Calculated properties

Task: estimate the r²SCAN result for the (10-11) surface plane of scandium indium selenide (Sc2InSe) (P63/mmc) (terminated by half a layer of Se over In).
Answer: azimuthally averaged tensile surface stress 0.2 N/m

Task: estimate the r2SCAN+rVV10 result for indium bismuth telluride (In3BiTe) (P21/m).
Answer: D(E_F) with spin-orbit interaction 0.03 per eV per atom